DFT results

According to LC-ωPBE-D3(BJ)/SMD//B3LYP-D4, the Ge–Si bond-breaking reaction in the etching of SiGe by aqueous HF2⁻ with NH4⁺, modeled by the GeH(SiH3)(OH)-SiH3 cluster (3 further explicit waters, etchant at 1 mol/L, its parts already together, direct path with no adduct) (remark: this method missed its lab check) has a relative Gibbs energy of the pre-reactive complex (25 °C, separated reactants as zero) of 25.1 kJ mol⁻¹, a ΔG(25 °C) for separated reactants → TS (Ge–Si cleavage with Ge–F formation and 2 H transfers) of 151.0 kJ mol⁻¹ and a G(product complex) − G(separated reactants) at 25 °C of -4.7 kJ mol⁻¹.

According to ωB97M-V/C-PCM//B3LYP-D4, the aqueous cleavage of the Si-Si bond of SiH2(SiH3)-SiH3 (a cluster model of silicon) by HF2⁻ (1 further explicit water, etchant at 1 mol/L, associative path) (remark: this method missed its lab check; with so few waters the separated reactants lie too high, so the etchant seems too reactive) has a relative Gibbs energy of the pre-reactive complex (25 °C, separated reactants as zero) of 37.9 kJ mol⁻¹, a Gibbs free energy of the first transition state (Si-F bond formation) relative to the separated reactants at 25 °C of 64.2 kJ mol⁻¹, a ΔGIM relative to the sum of the isolated reactants (adduct intermediate, T = 25 °C) of 59.8 kJ mol⁻¹, a Gibbs energy at 25 °C of the second activated complex (Si–Si bond scission and 2 hydrogen transfers) taking the separated reactants as zero of 105.7 kJ mol⁻¹ and a G(product complex) − G(separated reactants) at 25 °C of -65.9 kJ mol⁻¹.

At the PBE0-D3(BJ)/SMD//B3LYP-D4 level, the SiON wet-etch step in which HF cleaves the Si-O bond of the model cluster Si(OH)3-OSi(NH2)3 in water (3 further explicit waters, etchant at 1 mol/L, associative path) (remark: this method missed its lab check) shows a relative Gibbs energy of the pre-reactive complex (25 °C, separated reactants as zero) of -21.2 kJ mol⁻¹, a Gibbs free energy of the first transition state (Si-F bond formation) relative to the separated reactants at 25 °C of 22.3 kJ mol⁻¹, a ΔGIM relative to the sum of the isolated reactants (adduct intermediate, T = 25 °C) of -2.2 kJ mol⁻¹, a G(TS2) − G(separated reactants) for the Si–O bond-breaking step at 25 °C of 28.4 kJ mol⁻¹ and a G(product complex) − G(separated reactants) at 25 °C of -4.4 kJ mol⁻¹.

According to PBE0-D3(BJ)/SMD//B3LYP-D4, H3PO4-mediated Ti–O bond scission in the TiO2 model cluster Ti(OH)3-OTi(OH)3 in water (no further explicit waters, etchant at 1 mol/L, a path on which the metal first binds the new group) (remark: this method missed its lab check; includes the metal's uptake of water; the metal may hold too few waters; forms with a further bridge, which can be much lower, were left out) has a relative Gibbs energy of the pre-reactive complex (25 °C, separated reactants as zero) of -23.2 kJ mol⁻¹, a Gibbs free energy of the first transition state (Ti-O bond formation) relative to the separated reactants at 25 °C of -12.2 kJ mol⁻¹, a ΔG of the first intermediate (bond unbroken, new non-aqua ligand on the metal) vs. separated reactants at 25 °C of -44.7 kJ mol⁻¹, a ΔG(separated reactants → transition state 2) for forming the Ti–O bond at 25 °C of -23.8 kJ mol⁻¹, a Gibbs free energy of the second intermediate (bond intact, new non-water ligand on the metal) relative to the separated reactants at 25 °C of -37.6 kJ mol⁻¹ and a relative Gibbs energy of TS3 (Ti-O scission, 25 °C, separated reactants = 0) of 16.1 kJ mol⁻¹.

According to LC-ωPBE-D3(BJ)/SMD//B3LYP-D4, the reaction in which Br2 in water oxidizes the aluminum–arsenic bond of the AlAs model cluster Al(OH)2(H2O)-AsH2 (3 further explicit waters, etchant at 1 mol/L, multistep oxidation) (remark: this method missed its lab check; includes the metal's uptake of water; the metal may hold too few waters) has a relative Gibbs energy of the pre-reactive complex (25 °C, separated reactants as zero) of 1.3 kJ mol⁻¹, a G_rel(INT1), separated-reactant reference, intact bond and no new group other than water on the metal after the oxidant splits, 25 °C of -212.8 kJ mol⁻¹, a Gibbs energy of intermediate II relative to the separated reactants, post-oxidant-cleavage, bond intact, no new non-water group on the metal, 25 °C of -212.3 kJ mol⁻¹, a relative Gibbs energy of TS3 (Al-As scission, 25 °C, separated reactants = 0) of -209.3 kJ mol⁻¹ and a G(product complex) − G(separated reactants) at 25 °C of -275.6 kJ mol⁻¹.

According to LC-ωPBE-D3(BJ)/SMD//B3LYP-D4, water attack on the Si–O bond in SiF3–OGe(OH)3, aided by H3PO4, in aqueous solution, a cluster representing oxide on SiGe (3 further explicit waters, etchant at 1 mol/L, associative path) (remark: this method missed its lab check) has a relative Gibbs energy of the pre-reactive complex (25 °C, separated reactants as zero) of 20.3 kJ mol⁻¹.

According to PBE0-D3(BJ)/SMD//B3LYP-D4, the aqueous cleavage of the Si-H bond of SiH3-H by F⁻ with NH4⁺ (3 further explicit waters, etchant at 1 mol/L, its parts already together, associative path) (remark: this method missed its lab check) has a relative Gibbs energy of the pre-reactive complex (25 °C, separated reactants as zero) of 24.2 kJ mol⁻¹, a Gibbs free energy of the first transition state (Si-F bond formation) relative to the separated reactants at 25 °C of 61.9 kJ mol⁻¹, a ΔGIM relative to the sum of the isolated reactants (adduct intermediate, T = 25 °C) of 50.8 kJ mol⁻¹, a ΔG‡ of TS2 (Si–H scission with H transfer, 25 °C) measured from the separated reactants of 80.8 kJ mol⁻¹ and a G(product complex) − G(separated reactants) at 25 °C of -17.8 kJ mol⁻¹.

At the ωB97M-V/SMD//B3LYP-D4 level, the aqueous reaction SiF3-CH3 + H2O (Si–C cleavage, low-k organosilicate cluster model) (6 further explicit waters, in pure water, associative path) (remark: this method missed its lab check) shows a relative Gibbs energy of the pre-reactive complex (25 °C, separated reactants as zero) of 25.5 kJ mol⁻¹, a Gibbs free energy of the first transition state (Si-O bond formation) relative to the separated reactants at 25 °C of 35.5 kJ mol⁻¹, a Gibbs energy change from the separated reactants to the first intermediate (adduct) at 25 °C of 33.6 kJ mol⁻¹, a second-intermediate free energy referenced to the free reactants (adduct, 25 °C) of 23.9 kJ mol⁻¹, a relative free energy of the third TS with respect to the separated reactants, Si-C scission and H transfer at 25 °C of 145.3 kJ mol⁻¹ and a G(product complex) − G(separated reactants) at 25 °C of -68.6 kJ mol⁻¹.

According to PBE0-D3(BJ)/SMD//B3LYP-D4, the aqueous cleavage of the Si-Si bond of SiF3-SiH2PH2 (a cluster model of phosphorus-doped silicon) by water (3 further explicit waters, in pure water, associative path) (remark: this method missed its lab check) has a relative Gibbs energy of the pre-reactive complex (25 °C, separated reactants as zero) of 22.5 kJ mol⁻¹, a free energy of TS1 (Si–O formation with H transfer) relative to the isolated reactants at 25 °C of 51.8 kJ mol⁻¹, a ΔGIM relative to the sum of the isolated reactants (adduct intermediate, T = 25 °C) of 8.4 kJ mol⁻¹, a ΔG(separated reactants → TS2) at 25 °C (H transfer with Si–Si bond breaking) of 86.8 kJ mol⁻¹ and a G(product complex) − G(separated reactants) at 25 °C of -76.9 kJ mol⁻¹.

At the ωB97M-V/SMD//B3LYP-D4 level, the aqueous reaction of water with the SiGe model cluster Ge(SiH3)(OH)2-SiH3 that breaks the Ge–Si bond (2 further explicit waters, in pure water, direct path with no adduct) (remark: this method missed its lab check) shows a relative Gibbs energy of the pre-reactive complex (25 °C, separated reactants as zero) of 16.7 kJ mol⁻¹, a free energy of activation for step 1 (Ge-Si bond rupture with Ge-O bond formation) relative to the separate reactants at 25 °C of 163.8 kJ mol⁻¹, a relative free energy of the post-cleavage intermediate carrying a new group on its center (25 °C, sum of isolated reactants set to zero) of 158.4 kJ mol⁻¹ and a G(product complex) − G(separated reactants) at 25 °C of -12.1 kJ mol⁻¹.

According to ωB97M-V/SMD//B3LYP-D4, the aqueous oxidation of the Si-H bond of Si(SiH3)3-H (a cluster model of silicon) by H2O2 (4 further explicit waters, etchant at 1 mol/L, multistep oxidation) (remark: this method missed its lab check) has a relative Gibbs energy of the pre-reactive complex (25 °C, separated reactants as zero) of 29.5 kJ mol⁻¹, a free energy of TS1 (Si–O formation with H transfer) relative to the isolated reactants at 25 °C of 111.8 kJ mol⁻¹, a ΔGIM relative to the sum of the isolated reactants (adduct intermediate, T = 25 °C) of 106.3 kJ mol⁻¹, a relative free energy ΔG of transition state 2 (H–O formation with rupture of Si–H and O–O) at 25 °C with the separated reactants taken as zero of 145.9 kJ mol⁻¹ and a G(product complex) − G(separated reactants) at 25 °C of -376.8 kJ mol⁻¹.

According to ωB97M-V/SMD//B3LYP-D4, the Si–O bond-breaking reaction in the etching of SiO2 by aqueous OH⁻ with N(CH3)4⁺, modeled by the Si(OSiH3)3-OSiH3 cluster (3 further explicit waters, etchant at 1 mol/L, its parts already together, associative path) (remark: this method missed its lab check) has a relative Gibbs energy of the pre-reactive complex (25 °C, separated reactants as zero) of 32.4 kJ mol⁻¹, a Gibbs free energy of the first transition state (Si-O bond formation) relative to the separated reactants at 25 °C of 49.3 kJ mol⁻¹, a ΔGIM relative to the sum of the isolated reactants (adduct intermediate, T = 25 °C) of -4.4 kJ mol⁻¹, a G(TS2) − G(separated reactants) for the Si–O bond-breaking step at 25 °C of 24.7 kJ mol⁻¹ and a G(product complex) − G(separated reactants) at 25 °C of -19.2 kJ mol⁻¹.